Compound, Symmetry, System, Theory, Remark, Substitutional energy [eV]
TaSi2C3, "Cm, No. 8", "Hf incorporated on the Ta sublattice (site 2 of 2), substitution level 1/6", r2SCAN+SOC, -, -0.86
Mg6SiO8, "Fm-3m, No. 225", "Au incorporated on the Mg sublattice, substitution level 1/12", PBEsol+D3, doubtful: it includes the strain energy of another functional's geometry, 7.79